Calculated properties

| formula | space group | system | method | remark | top optical phonon [cm-1] |
|---|---|---|---|---|---|
| TaWSi2C4 | P3m1 | - | PET-OMat-S (machine-learned potential) | without LO-TO splitting | 762 |
| trigonal B₂NP | No. 156 | +3% [0001] uniaxial strain, lateral dimensions fixed | GFN1-xTB (tight binding) | without LO-TO splitting | 899 |
| half-Heusler LuNiBi | F-43m | -0.5% biaxial strain in the (001) plane | GGA-PBE | without LO-TO splitting | 172 |
| LiSbO2 | P4mm | +1.6% uniaxial strain along [110], other dimensions held | rev-vdW-DF2 | without LO-TO splitting | 512 |